{"compound": "alpha-cristobalite SiO₂", "space_group": "No. 92", "method": "DFT-PBE", "remark": "doubtful: it includes the strain energy of another functional's geometry", "energy relative to the Pna21 structure [meV/atom]": 1.83}
{"compound": "Sc₂O₃", "space_group": "No. 12", "method": "DFT-PBEsol", "energy relative to the Pna21 structure [meV/atom]": -13.84}